First-principles data

With HSE, we obtain for Sr6ZnNb2O12 [C2/m] a calculated E_g (with SOC) of 3.67 eV. With r²SCAN, we obtain for InAuTi4 [Cmmm, no. 65] a rigidity modulus of 45.6 GPa, an E of 122 GPa, a Poisson's ratio (μ) of 0.34, a calculated density of 7.92 g/cm3, a hydrostatic bulk modulus of 124 GPa and an elastic anisotropy index Aᵁ of 5.2. Calculations on YbCu3Mn4O12 [Im-3] with r2SCAN+U yield an avg. Bader charge (Yb) of 2.10 e, an avg. Bader charge (Cu) of 1.23 e, an avg. Bader charge (Mn) of 1.99 e and an avg. Bader charge (O) of -1.14 e. Calculations on CuPt2Fe [I4/mmm, no. 139] with r²SCAN yield a net spin moment of 1.01 Bohr magnetons per atom.